| crystal | symmetry | case | functional | ionization potential [eV] |
|---|---|---|---|---|
| Bi6MoO12 (001) | P21 | - | r²SCAN | 6.15 |
| ordered Mg0.5Zn0.5Te0.5S0.5 (11-20) | P3m1 | - | r²SCAN | 5.59 |
| Ga2InSb3 (010) | Cc | - | r2SCAN+rVV10 | 4.68 |
| ordered Hg0.5Zn0.5Te0.5S0.5 (11-20) | R3m | - | r2SCAN+rVV10 | 5.57 |
| RbSbTeO6 | Imma | (101) surface | r²SCAN | 5.07 |
| Mg4TeS3 | R3m | (11-20) surface | r2SCAN+rVV10 | 5.60 |
| ordered Sr0.5Ca0.5O2 (100) | C2/m | - | r²SCAN | 5.32 |
| Ca3O7Ti2 (100) | Cmc21 | - | r2SCAN+rVV10 | 4.67 |
| SrZnBr4 | I41/a | (103) surface | r²SCAN | 7.39 |
| O2PtRb2 (011) | Immm | - | r²SCAN | 1.14 |
| Au4(SO4)Te | P213 | (210) surface | r²SCAN | 6.31 |
| N6Sr5Ti2 (11-1) | C2/c | - | r2SCAN+rVV10 | 2.43 |